formula	space group	case	method	remark	surface energy σ [J m⁻²]
TaW5Mo	Fmm2	(100) surface, 7.9 Å film	DFT-PBEsol	-	4.1
Hg2SiTe4	I-42m	(101) surface, 11.1 Å film	DFT-HSE06	-	0.1
Al3Cu2CoZrSc2	#38	(010) surface plane, 22.6 Å film	DFT-PBEsol	-	1.7
hafnium disilicide	#180	(11-20) surface plane, 10.6 Å film	DFT (LDA)	doubtful: it includes the strain energy of another functional's geometry	2.1
Al5P2AsSb2	#44	(100) surface plane, 8.2 Å film	optB86b-vdW	doubtful: it includes the strain energy of another functional's geometry	0.8
Sn6Ni4Y	#121	(001) surface plane, 4.6 Å film	HSE12s	doubtful: it includes the strain energy of another functional's geometry	1.0
RhFe4Zr5	#123	(101) surface plane, 6.2 Å film	DFT (LDA)	doubtful: it includes the strain energy of another functional's geometry	2.9
Ti3MnPd4	P4/mmm	(110) surface, 10.9 Å film	PET-OMat-S (machine-learned potential)	-	1.7